Calculated properties

r²SCAN+rVV10 run on amorphous SiO2 with 4.1 OH per nm², reaction O-H* + Ru(dmbd)(CO)3 → O-Ru(CO)3(dmbd·H)* (Ru(dmbd)(CO)3 = tricarbonyl(2,3-dimethylbutadiene)ruthenium) at a full inhibitor layer of butylphosphonic acid (bound by BuPO3H2 + OH* → PC4H10O3* + H2O; 3.4 per nm²), less one molecule per cell,, 1.45 nm² cell (remark: not checked against measurements; an unconfirmed saddle; one patch of a glass that a learned potential made; the slab has a lower form) finished: transition-state level, with the zero of energy at the separated reactants = 1.12 eV, transition-state energy relative to the adsorbed state = 1.94 eV